bilayer of WSSe (Se-W-S from the bottom) on WSSe (S-W-Se from the bottom) sliding from AbA BcB to AbA CaC stacking, stacking listed bottom to top, anions in uppercase | DFT (LDA) (remark: not checked against measurements) | single-layer 2D elastic constant C11 145.8 N/m | single-layer 2D elastic constant C12 27.4 N/m
parallel bilayer WS2 on the sliding pathway with initial state AbA BcB and final state AbA CaC, P = 1 GPa along the layer normal, ABC notation starting at the bottom, uppercase for anion sites | DFT (LDA) (remark: not checked against measurements) | single-layer 2D elastic constant C11 158.4 N/m | single-layer 2D elastic constant C12 32.1 N/m
AbBcA BaCcB → AbBcA CbAaC sliding pathway of bilayer α-In2Se3 with its four-coordinate sides on the outside, biaxially strained by -4%, stacking written from the bottom layer up, anion sites capitalized | DFT (LDA) (remark: not checked against measurements) | single-layer 2D elastic constant C11 90.8 N/m | single-layer 2D elastic constant C12 42.9 N/m
antiparallel PtSe2 homobilayer switching from AbC AcB to AbC BaC stacking by interlayer sliding, biaxially strained by -4%, stacking written from the bottom layer up, anion sites capitalized | DFT (LDA) (remark: not checked against measurements) | single-layer 2D elastic constant C11 77.1 N/m | single-layer 2D elastic constant C12 28.0 N/m
bilayer H-MoTe2 at 0° twist with one layer sliding from the AbA BcB to the AbA CaC configuration, biaxially strained by +2%, stacking written from the bottom layer up, anion sites capitalized | DFT (LDA) (remark: not checked against measurements) | single-layer 2D elastic constant C11 82.3 N/m | single-layer 2D elastic constant C12 18.5 N/m
antiparallel HfS2 homobilayer switching from AbC AcB to AbC BaC stacking by interlayer sliding, biaxially strained by +2%, stacking written from the bottom layer up, anion sites capitalized | DFT (LDA) (remark: not checked against measurements) | single-layer 2D elastic constant C11 76.9 N/m | single-layer 2D elastic constant C12 10.2 N/m
a parallel bilayer of MoSe2 sliding from AbA BcB to AbA CaC stacking, under a vertical pressure of 0.5 GPa, sites lettered from the bottom, anions in capitals | r2SCAN+rVV10 (remark: not checked against measurements) | single-layer 2D elastic constant C11 121.0 N/m | single-layer 2D elastic constant C12 28.0 N/m
bilayer BN (0° twist, sliding from Ab Bc to Ab Ca), P = 0.5 GPa along the layer normal, ABC notation starting at the bottom, uppercase for anion sites | DFT (LDA) (remark: not checked against measurements) | single-layer 2D elastic constant C11 299.1 N/m | single-layer 2D elastic constant C12 70.7 N/m